Simulation summary

crystal; space group; functional; result; experiment
monoclinic YWN3; C2/c; r²SCAN; "calculated density 6.90 g/cc; formation energy ΔEcp relative to the most competing phases 14 meV/atom; E_coh 6.50 eV/atom"; -
cubic LaCu3Ni4O12; Im-3; r²SCAN; "calculated density 6.68 g/cc; formation energy ΔEcp relative to the most competing phases -17 meV/atom; E_coh 4.71 eV/atom; DOS at the Fermi level 0.17 per eV per atom"; -
Mg16S15Cl; I-43m; r2SCANh; "calculated density 2.06 g/cc; formation energy ΔEcp relative to the most competing phases 95 meV/atom"; -
Lu2CoAl3; P63/mmc; r²SCAN; "calculated density 7.65 g/cc; formation energy ΔEcp relative to the most competing phases -10 meV/atom; E_coh 4.53 eV/atom; DOS at the Fermi level 0.42 per eV per atom"; -
orthorhombic CuVO4; Imma; r2SCAN+U+rVV10; "calculated density 4.65 g/cc; formation energy ΔEcp relative to the most competing phases 130 meV/atom"; -
orthorhombic Ti3B4; Immm; PBEsol; "calculated density 4.66 g/cc; formation energy ΔEcp relative to the most competing phases -3 meV/atom; DOS at the Fermi level 0.32 per eV per atom"; density = 4.56 g/cm³ (orthorhombic, theoretical (X-ray) density)
InSe; Pnnm; r²SCAN; "calculated density 5.80 g/cc; formation energy ΔEcp relative to the most competing phases 36 meV/atom; E_coh 3.11 eV/atom"; InSe (phase not stated): density = 5.55 g/cm³
rhombohedral Ta2V3Mn; R-3m; r²SCAN; "calculated density 10.93 g/cc; formation energy ΔEcp relative to the most competing phases -38 meV/atom; E_coh 5.72 eV/atom; DOS at the Fermi level 0.39 per eV per atom"; -